N dangling bond (backed by two Si and one Al) near the interface of Si$_3$N$_4$ on the polar faces of Al$_{0.25}$Ga$_{0.75}$N, 1.2 Å into the amorphous Si3N4 from interface 1, the metal face, (0001), of Al0.25Ga0.75N against Si3N4, total charge 0, reaction: N-H + H′2 → N-H′ + HH′
functional: RPBE
remark: one path at one site in one model; an end point may not be fully relaxed; the path dips below its end; not checked against measurements
reaction energy: 0.00 eV

a regular Si-O bond near the interface of amorphous SiO2 on amorphous InGaZnO4 (model 2), 0.8 Å into the amorphous SiO2 from interface 2, total charge 0, reaction: Si-O + H2 → Si-H + H-O
functional: r²SCAN+rVV10
remark: one path at one site in one model; not checked against measurements
reaction energy: 1.49 eV

a Si dangling bond (backed by three Si) near the interface of HfO2/SiO2 on Si(001), 0.4 Å into the Si from interface 1, the upper (001) face of Si against SiO2, total charge +1, reaction: Si-H + H on an anion → bare Si + H2
functional: HISS
remark: one path at one site in one model; the reactants have a lower arrangement; the products have a lower arrangement; the same calculation in HSE06 missed its lab check
reaction energy: 0.44 eV

a C dangling bond (backed by three Si) near the interface of SiO2 on the polar faces of 4H-SiC (model 4), 0.8 Å into the 4H-SiC from interface 2, the C face, (000-1), of 4H-SiC against SiO2, total charge 0, reaction: C• + H2 → C-H + H
functional: RPBE
remark: one path at one site in one model; the reactants have a lower arrangement; the products have a lower arrangement; the same calculation in HSE06 missed its lab check
reaction energy: -0.35 eV

As dangling bond with one As, one Ga and one In back-bond near the Al$_2$O$_3$/As-terminated In$_{0.5}$Ga$_{0.5}$As(001) interface, 1.3 Å into the In0.5Ga0.5As from interface 1, the upper As-terminated (001) face of In0.5Ga0.5As against Al2O3, total charge 0, reaction: As-H + H2O → As-OH + H2
functional: hybrid DFT (HSE06)
remark: one path at one site in one model; an end point may not be fully relaxed; not checked against measurements
reaction energy: 0.56 eV

Si(001) surface covered with SiO$_2$, Si dangling bond (backed by three Si, a model of the Pb1 centre) near the interface, 0.6 Å into the Si from interface 2, total charge 0, reaction: Si-H + NH3 → Si-NH2 + H2
functional: RPBE
remark: one path at one site in one model; an end point may not be fully relaxed; the path dips below its start; not checked against measurements
reaction energy: -0.80 eV